First-principles data

Formula & Space group & Theory & Remark & Result \\
\hline
ZrNbFe2 & Amm2 & PET-OMat-S (machine-learned potential) & doubtful: it relaxed to a cell whose proportions differ from the given one's by over 8% & arithmetic mean of the Voigt and Reuss shear moduli 28.24 GPa; Hill-averaged Young's modulus 78.17 GPa; Poisson's ratio (Hill) 0.384; longitudinal sound velocity v_l (polycrystalline) 4.351 km/s; v_t (polycrystal) 1.890 km/s; Θ_D (elastic) 254.7 K \\
Fe5Mo3 & Im-3m & SevenNet-l3i5 (machine-learned potential) & - & arithmetic mean of the Voigt and Reuss shear moduli 77.16 GPa; Hill-averaged Young's modulus 208.6 GPa; stiffness matrix element C11 285.7 GPa; stiffness matrix element C12 208.7 GPa; stiffness matrix element C44 122.5 GPa \\